Calculated properties

Calculations on tetragonal Cs2RbSn2I7 (space group No. 139) with r2SCAN+rVV10 yield a V/N of 48.6 Å³/atom.
With r²SCAN, we obtain for orthorhombic La2Pt9Al16 (space group No. 71) a V/N of 16.9 Å³/atom.
Calculations on MgNi2O4 (space group I41/amd) with r2SCAN+U yield a V/N of 10.0 Å³/atom.
Calculations on SrYS2 (space group P4/mmm) with r²SCAN yield a V/N of 23.8 Å³/atom.
With r2SCAN+rVV10, we obtain for cubic KCaCl3 a V/N of 30.0 Å³/atom.
With r²SCAN, we obtain for cubic Na2TcO4 (space group No. 227) a V/N of 13.2 Å³/atom.
With r2SCAN+rVV10, we obtain for monoclinic Rb2Cu2PuSe4 (space group No. 12) a V/N of 25.8 Å³/atom.
Calculations on hexagonal La3Y2Sn3 (space group No. 193) with r²SCAN yield a V/N of 32.2 Å³/atom.
With r²SCAN, we obtain for monoclinic K2Tl3NpO6 (space group No. 12) a V/N of 19.1 Å³/atom.
With r²SCAN, we obtain for orthorhombic La2YNi (space group No. 62) a V/N of 29.4 Å³/atom.
Calculations on MgAgGa2 (space group C2/c) with r²SCAN yield a V/N of 18.8 Å³/atom.
With r²SCAN, we obtain for orthorhombic Zr3NiPt2Zn2Al (space group No. 38) a V/N of 16.9 Å³/atom.